{"formula": "SiO2 on the polar faces of 4H-SiC", "case": "C atom (bonded to 1 H at 1.10 Å and 3 Si at 1.86 to 1.87 Å; bonded to the added H; 1.0 Å into the 4H-SiC from the interface at the Si face (0001) of 4H-SiC) at a Si vacancy with added 3 H (charge 0; spin moment 1 μB; 3.1 Å into the 4H-SiC from the interface at the Si face (0001) of 4H-SiC) in a stack", "xc": "r2SCAN ΔSCF on HSE06 geometries", "remark": "atoms' shifts narrowly missed their lab check; one small model of the interface; the mean of any spin-split line", "C 1s binding energy minus its average over interior sites of the 4H-SiC without the defect [eV]": 0.42}
{"formula": "α-cristobalite SiO2(101) with 4.9 Q³ silanols/nm²", "case": "C atom (in a molecule with no bond to the surface; bonded to 3 H and N) of intact adsorbed MeNHNH2, adsorbed at a surface density of 0.61 × 10¹⁴ per cm²", "xc": "r2SCAN ΔSCF on r2SCAN+rVV10 geometries", "remark": "not checked against measurements", "core-level C 1s binding-energy shift (relative to C bonded to 3 H and N in gaseous MeNHNH2) [eV]": 0.31, "initial-state part of the C 1s shift (relative to C bonded to 3 H and N in gaseous MeNHNH2) [eV]": 1.05, "final-state (screening) part of the C 1s shift (relative to C bonded to 3 H and N in gaseous MeNHNH2) [eV]": -0.74}
{"formula": "hydroxylated (-111) surface of monoclinic HfO2 with 2.3 terminal and 2.3 bridging OH groups per nm²", "case": "C atom (in C8H20N2OTa; bonded to 2 H, N and C; one of 2 alike) of the adsorbed product of the step O-Ta(NtBu)(NEt2)2* + H2O → O-Ta(NtBu)(NEt2)(OH)* + HNEt2 (earlier: Ta(NtBu)(NEt2)3 binds at O-H and loses NEt2 as HNEt2), adsorbed at a surface density of 0.76 × 10¹⁴ per cm²", "xc": "PBEsol ΔSCF on r2SCAN+rVV10 geometries", "remark": "not checked against measurements; the product may have lower forms", "core-level C 1s binding-energy shift (relative to C bonded to 2 H, N and C in gaseous Ta(NtBu)(NEt2)3, a mean over 6 such atoms) [eV]": 0.15}
{"formula": "Ru(0001)-(2×2) with 0.25 ML of O in hcp sites", "case": "C atom (in C7H9; bonded to H and 2 C, and to Ru of the surface; C-C 1.46 Å, C-surface Ru 2.15 Å) of the adsorbed product of the step Ru(EtCp)2 → Ru(EtCp)* + EtCp*, adsorbed at a surface density of 0.99 × 10¹⁴ per cm²", "xc": "r2SCAN ΔSCF on r2SCAN+rVV10 geometries", "remark": "not checked against measurements; the product may have lower forms", "core-level C 1s binding-energy shift (relative to C bonded to H, 2 C and Ru in gaseous Ru(EtCp)2, the lower in binding energy of 2 such, after adding the adsorbate-free surface's work function) [eV]": -0.90, "initial-state part of the C 1s shift (relative to C bonded to H, 2 C and Ru in gaseous Ru(EtCp)2, the lower in binding energy of 2 such, after adding the adsorbate-free surface's work function) [eV]": 1.45, "final-state (screening) part of the C 1s shift (relative to C bonded to H, 2 C and Ru in gaseous Ru(EtCp)2, the lower in binding energy of 2 such, after adding the adsorbate-free surface's work function) [eV]": -2.35}